Q: What does optB88-vdW//rev-vdW-DF2 give for bond scission in SiI$_{3}$N(CH$_{3}$)$_{2}$* yielding SiI$_{2}$N(CH$_{3}$)$_{2}$* + I* on Si-terminated TiSi(210) (axes chosen so that b < c < a) (remark: the same calculation in rev-vdW-DF2 missed its lab check)?
A: The E$_{a}$ from the adsorbed reactant is 0.09 eV and the TS energy vs. gas-phase reactant is -1.40 eV.

Q: What does r2SCAN+rVV10 give for polar orthorhombic (Pca21) ZrO2 with Ce on 6.25% of the cation sites ((001) film at 0% biaxial strain, one quasi-random Zr30Ce2O64 cell, uniform polarization reversal through the tetragonal structure)?
A: The volume per cation at the transition state is 34.45 Å³ and the computed band gap E$_{g}$ (at the transition state) is 2.60 eV.